Calculated properties

Calculations on an O atom (bonded to 2 In and 1 Ga; 3.87 Å from the defect) at an O vacancy (charge +2; the missing O was bonded to 2 In and 2 Zn; nearest metals In at 2.4 Å, Zn at 2.4 Å, Zn at 2.5 Å, In at 2.7 Å and Ga at 3.4 Å) in InGaZnO4 (amorphous, low density, 5.24 g/cm³) with LAK on r2SCAN geometries (remark: such values missed their lab check; a learned potential made the glass) yield a quadrupole coupling C_Q of ¹⁷O of 2.79 MHz.